Simulation summary

compound & theory & result \\
\hline
PH/MoSi$_{2}$(10-11) (hexagonal phase, Si termination) & rev-vdW-DF2 & shortest bond from adsorbate P to surface Si 2.32 Å; shortest bond from adsorbate P to surface Mo 2.47 Å; P-H bond length within the adsorbate 1.44 Å \\
atomic P adsorbed on Si-terminated C54-TiSi2(111) & rev-vdW-DF2 & shortest bond from adsorbate P to surface Si 2.26 Å; shortest bond from adsorbate P to surface Ti 2.60 Å \\
PH adsorbed on Ru/Si-terminated CsCl-type RuSi(110) & rev-vdW-DF2 & shortest bond from adsorbate P to surface Si 2.25 Å; shortest bond from adsorbate P to surface Ru 2.38 Å; shortest bond from adsorbate H to surface Ru 1.77 Å; P-H bond length within the adsorbate 1.64 Å \\